Computed values

DFT-HSE06 predicts that CuPtCa2As2 (P-6m2) has a magnetic moment of 0.00 μB/atom.
DFT-PBEsol gives Al3Ti2N (P6_3/mmc) a magnetic moment of 0.00 μB/atom.
DFT-r2SCAN predicts that ScLiS2 (R-3m) has a magnetic moment of 0.00 μB/atom.
r2SCAN+rVV10 gives Ta4S9 (R3m) a magnetic moment of 0.00 μB/atom.
DFT-r2SCAN predicts that Sn5B2O13 (P2) has a magnetic moment of 0.00 μB/atom.
DFT-HSE06 predicts that MgAc2O4 (I4/mmm) has a magnetic moment of 0.00 μB/atom.
DFT-r2SCAN predicts that NbFe2Mn6N9 (C2/m) has a magnetic moment of 0.00 μB/atom.
DFT-r2SCAN predicts that ScHfO2 (P-3m1) has a magnetic moment of 0.00 μB/atom.